Simulation summary

[DFT (LDA)] C18H10Cl2N2 (#14) (remark: doubtful: it includes the strain energy of another functional's geometry): ΔHf = -0.01 eV/atom